Simulation summary

According to r²SCAN+rVV10, V4SbTe8 (F-43m) has an occupied Te 5s band center relative to the Fermi level of -11.26 eV, a 5p-projected electron count per Te site in the occupied bands of 4.4 and an occupied Te 5p band center relative to the Fermi level of -2.88 eV. At the r2SCAN level, YNi4As2 (P42/mnm) shows an occupied As 4p band center relative to the Fermi level of -4.77 eV.